DFT results

We ran r²SCAN on a Sb atom occupying a Si lattice site (site 1 of 2) in 4H-SiC (1 of 16 replaced) (remark: doubtful) and found that its substitution energy E_sub is 5.2 eV.
When a Zn atom occupying a Ga lattice site in trigonal AlGaB2N4 (P3m1) (1 of 4 replaced) is calculated with GGA-PBE, the substitution energy E_sub is 1.7 eV.
We ran GGA-PBE on the rhombohedral Ba2PCl (11-20) surface (R-3m) (9.2 Å slab) (remark: doubtful: it includes the strain energy of another functional's geometry) and found that its surface formation energy is 0.5 J m⁻².
When the orthorhombic AlGaTaSc (110) surface (Pmm2) (7.1 Å slab) is calculated with GGA-PBEsol (remark: doubtful: the k-mesh, or the interpolation on it, may be too coarse), the electronic DOS in a window of about ±0.2 eV centered on the Fermi energy is 0.945 states/eV per atom.
We ran SevenNet-0 (machine-learned potential) on orthorhombic NiIrSi2 (Pmm2) and found that its lowest zone-center optical phonon frequency (negative if imaginary) is 109.9 cm^-1.
We ran AM05 on the trigonal GeSi5 (11-20) surface (P3m1) (7.8 Å film with H-terminated surfaces) and found that its CBM depth below vacuum is 3.4 eV.
When the L10 HgPd (110) surface (8.5 Å slab) is calculated with DFT-LDA, the surface formation energy is 1.2 J m⁻².
When a 2D sheet of SnGe2Si3P6 is calculated with PET-MAD-S 1.6+D3(BJ) (machine-learned potential), the ΔE_mix vs. isostructural 2D GeSiP2 and 2D SnSiP2 is 6.507 meV per atom.
When the tetragonal Zr2CN (110) surface (P4/mmm) (6.9 Å slab) is calculated with r2SCAN+SOC (remark: doubtful), the electronic DOS in a window of about ±0.2 eV centered on the Fermi energy is 0.266 states/eV per atom.
When an Al atom occupying a Si lattice site in hexagonal Ge3Si3N8 (P-6) (1 of 6 replaced) is calculated with revPBE+D3(BJ) (remark: doubtful: it includes the strain energy of another functional's geometry), the substitution energy E_sub is 1.5 eV.
When the orthorhombic CuNiO4 (110) surface (Imma) (6.0 Å slab) is calculated with GGA-PBEsol, the mean nearest-neighbour distance is 1.813 Å, the film thickness t from the outermost nuclear positions is 4.603 Å and the min. internuclear distance is 1.770 Å.
We ran GGA-PBE on the trigonal AlSc2N3 (10-10) surface (P-3m1) (10.8 Å slab) and found that its mean nearest-neighbour distance is 2.037 Å, its film thickness t from the outermost nuclear positions is 9.474 Å and its min. internuclear distance is 1.892 Å.
When orthorhombic Mo2C is calculated with PET-MAD-S 1.6 (machine-learned potential), the mean atomic volume is 12 Å³ per atom.
When neutral interstitial Sb in trigonal AlGa2P2Sb (P3m1) (pure-element reservoirs, 24-atom supercell) is calculated with PBE+D3(BJ) (remark: doubtful: it includes the strain energy of another functional's geometry), the E_form is 3.6 eV.
We ran PW91 on the tetragonal Sn3Au (110) surface (P4/mmm) (8.4 Å slab) and found that its theoretical VBM–CBM gap is 0.0 eV.
We ran MACE-MPA-0 (machine-learned potential) on rhombohedral Ga2CdO4 (R3m) and found that its elastic constant C44 is 24.33 GPa, its maximum phonon frequency at Γ (simulation cell) is 662.9 cm^-1, its Hill-averaged Poisson ratio is 0.357, its polycrystalline longitudinal elastic wave velocity vl is 5.279 km/s, its vt (polycrystal) is 2.490 km/s and its Debye temperature from elastic constants is 359.5 K.
We ran WC on orthorhombic AlIn5As6 (Pmm2) and found that its theoretical VBM–CBM gap is 0.0 eV.
When cubic CuAu3 (Pm-3m) is calculated with r²SCAN, the mean Fermi velocity ⟨vF⟩ is 8.969 10⁵ m/s.
We ran GGA-PBEsol on the monoclinic CuAl2 (001) surface (P2/m) (19.7 Å slab) and found that its workfunction is 4.3 eV.
When a (110) surface slab of AlPt (t ≈ 13 Å, outermost Al atoms replaced with Ge) is calculated with GGA-PBE, the workfunction is 4.6 eV.
Experimentally, ZnS (phase not stated) has an electron affinity of 4 eV. We ran GGA-PBEsol on the wurtzite ZnS (11-20) surface (P63mc) (5.8 Å slab) and found that its CBM depth below vacuum is 3.1 eV.
We ran PET-OMAD-S (machine-learned potential) on rhombohedral SnGeSSe (R3m) and found that its bulk modulus B0 is 46 GPa.
When the trigonal Si2CGe (11-20) surface (P3m1) (5.2 Å slab) is calculated with GGA-PBEsol, the surface formation energy is 1.1 J m⁻².
When the (010) surface of Ti2N2O (Cc) (7.7 Å film) is calculated with r²SCAN, the mean nearest-neighbour distance is 1.878 Å, the film thickness t from the outermost nuclear positions is 6.738 Å and the min. internuclear distance is 1.808 Å.